Calculated properties

rev-vdW-DF2 run on Mg2Ga2Se4S [No. 164] finished: volume per atom = 22.9 Å^3/atom
DFT (r2SCAN) run on ordered CaTe0.25S0.75 [No. 221], (110)-oriented surface finished: surface energy = 0.53 J/m2
r2SCAN+rVV10 run on SbS2 [No. 12] finished: r2SCAN BTE mean free path Λ50 at 50% thermal conductivity accumulation at 300 K = 10.0 nm, average lattice thermal conductivity κL at 300 K without isotope scattering (Boltzmann transport equation, r2SCAN) = 1.78 W/(m·K), four-phonon scattering fraction for heat-carrying modes at 300 K from the Boltzmann transport equation with r2SCAN = 23.3 %, largest eigenvalue of κ_lat (r2SCAN, phonon BTE, T = 300 K) = 3.44 W/(m·K)
AMSET without the carriers' screening of phonons (r2SCAN's bands fitted to HSE06's, with spin-orbit coupling) run on CuHg2AlTe4 [No. 31] finished: AMSET-calculated best-axis power factor (PF) at 600 K, maximized over electron concentration = 6.2 μW/(cm K²), electrical conductivity σ calculated with AMSET for 10¹⁹ cm⁻³ electron doping at 600 K = 370 S/cm, electron mobility at n = 10¹⁹ cm⁻³ and 600 K (AMSET) = 231 cm²/(V s)
DFT (r2SCAN) run on ZrNb2Pd9 [No. 139] finished: heat of formation = -0.56 eV atom⁻¹
r2SCAN+rVV10 run on KYCu2P2 [No. 164] finished: modulus of rigidity = 44 GPa, Young modulus = 107 GPa
DFT (r2SCAN) run on Y9AlGe3S21 [No. 146] finished: calculated bandgap energy = 2.46 eV
Boltzmann equation in r2SCAN+U run on Sr3CuMnO6 [C2/c] finished: wave-like tunneling fraction of the lattice thermal conductivity at 300 K from the Boltzmann transport equation with r2SCAN+U = 7.39 %, mean relative phonon linewidth at 300 K (BTE, r2SCAN+U) = 1.81 %
DFT (r2SCAN) run on Ba3Au4Sn4 [No. 71], (107)-oriented surface finished: work function φ = 3.59 eV
derived from AMSET without the carriers' screening of phonons (r2SCAN's bands fitted to HSE06's, with spin-orbit coupling), and from the phonons' Boltzmann equation (r2SCAN+rVV10) run on ordered In0.25Ga0.75Se [No. 186] finished: peak n-type ZT at 900 K with the lattice thermal conductivity scaled from 300 K = 0.2312
r2SCAN+rVV10 run on ordered Bi2Te0.5S2.5 [No. 12] finished: volume per atom = 29.6 Å^3/atom
DFT (r2SCAN) run on WRh6Sn [No. 123], (112)-oriented surface finished: surface energy = 2.13 J/m2
r2SCAN+U run on NaCu3F7 [No. 15] finished: net magnetization = 0.00 μB per atom
DFT (r2SCAN) run on YHf3N4 [Cmmm], (010) surface finished: surface energy = 1.54 J/m2
rev-vdW-DF2 run on LaIr2As2 [No. 129] finished: heat of formation = -0.78 eV atom⁻¹
PBE0 run on K2Cd2Ge2O7 [No. 162] finished: calculated bandgap energy = 4.38 eV